Simulation summary

According to r2SCAN+U and HSE06, Fe4 La3 O12 Y1 [Pm, #6] (remark: signs depend on the cell's orientation) has a piezoelectric strain coefficient (d31) of 0.9 pC/N, a piezoelectric strain coefficient (d32) of -0.3 pC/N, a piezoelectric strain coefficient (d33) of -1.0 pC/N and a piezoelectric strain coefficient (d35) of -0.5 pC/N.
According to r2SCAN, Co1 P1 Ta4 [P4/mcc, #124] has a vibrational free energy (50 K) of 33 meV/atom, a vibrational free energy (100 K) of 30 meV/atom, a vibrational free energy (200 K) of 12 meV/atom, a vibrational free energy (298 K) of -16 meV/atom, a vibrational free energy (600 K) of -145 meV/atom and a vibrational free energy (1000 K) of -375 meV/atom.
At the r2SCAN level, Cu2 La2 O2 S1 Se1 [P4mm, #99] shows a largest longitudinal e of 0.19 C/m², a largest longitudinal d of 2.0 pC/N, a largest shear d of 4.3 pC/N, a size of hydrostatic d of 1.6 pC/N, a largest longitudinal g of 11.4 mV m/N and a largest thickness coupling k2 of 0.2 %.
According to r2SCAN, gamma′-V2O5 [Pnma] (at 300 K) has a cubic forces at classical thermal displacements percent of harmonic of 16, a four phonon percent of heat carrying phonons scattering of 19 and a tunnelling percent of conductivity of 27.